Computed values

compound, symmetry, theory, result
CmSF, P4/nmm, DFT-r2SCAN, mean Bader charge (Cm) 2.05 e; mean Bader charge (S) -1.23 e; mean Bader charge (F) -0.82 e
TlTcCl4, P-1, r2SCAN+rVV10, mean Bader charge (Tl) 0.77 e; mean Bader charge (Tc) 1.28 e; mean Bader charge (Cl) -0.51 e
Y2NiC4, Ibam, DFT-r2SCAN, mean Bader charge (Y) 1.88 e; mean Bader charge (Ni) 0.37 e; mean Bader charge (C) -1.03 e
BaLa4Cr4TiO15, Cmmm, r2SCAN+U, mean Bader charge (Ba) 1.56 e; mean Bader charge (La) 2.16 e; mean Bader charge (Cr) 1.87 e; mean Bader charge (Ti) 2.35 e; mean Bader charge (O) -1.34 e
Rh5Zn, Cmmm, DFT-r2SCAN, mean Bader charge (Rh) -0.10 e; mean Bader charge (Zn) 0.52 e
Ba2CdSe3, Pnma, r2SCAN+rVV10, mean Bader charge (Ba) 1.46 e; mean Bader charge (Cd) 0.70 e; mean Bader charge (Se) -1.20 e
LaMgPd2Ga2, P-3m1, DFT-r2SCAN, mean Bader charge (La) 1.53 e; mean Bader charge (Mg) 1.59 e; mean Bader charge (Pd) -1.26 e; mean Bader charge (Ga) -0.30 e
LaSeF, Pnma, r2SCAN+rVV10, mean Bader charge (La) 2.08 e; mean Bader charge (Se) -1.27 e; mean Bader charge (F) -0.81 e
Y2Ir4GaSi3, P-4m2, DFT-r2SCAN, mean Bader charge (Y) 1.83 e; mean Bader charge (Ir) -1.84 e; mean Bader charge (Ga) 0.51 e; mean Bader charge (Si) 1.06 e
Nb2Rh6B, Fm-3m, DFT-r2SCAN, mean Bader charge (Nb) 1.52 e; mean Bader charge (Rh) -0.54 e; mean Bader charge (B) 0.23 e
SmMnO3, Pnma, r2SCAN+U, mean Bader charge (Sm) 2.20 e; mean Bader charge (Mn) 1.79 e; mean Bader charge (O) -1.33 e
Y3S4, I4/mmm, DFT-r2SCAN, mean Bader charge (Y) 1.93 e; mean Bader charge (S) -1.44 e
Mg2Al3Ge, R-3m, DFT-r2SCAN, mean Bader charge (Mg) 1.54 e; mean Bader charge (Al) -0.29 e; mean Bader charge (Ge) -2.23 e
GdNb2O6, P-1, DFT-r2SCAN, mean Bader charge (Gd) 2.24 e; mean Bader charge (Nb) 2.65 e; mean Bader charge (O) -1.26 e
CuInTeO6, P4_2nm, DFT-r2SCAN, mean Bader charge (Cu) 1.53 e; mean Bader charge (In) 2.06 e; mean Bader charge (Te) 3.43 e; mean Bader charge (O) -1.17 e
Nb2Rh3In, P4/mmm, DFT-r2SCAN, mean Bader charge (Nb) 1.13 e; mean Bader charge (Rh) -0.93 e; mean Bader charge (In) 0.54 e